Task: estimate the r²SCAN result for Sc5Mg4Ni (space group P4/mmm).
Answer: formation enthalpy -0.1 eV/atom

Q: What does r²SCAN give for NbV2Ga (space group P4/mmm)?
A: The formation enthalpy is -0.3 eV/atom.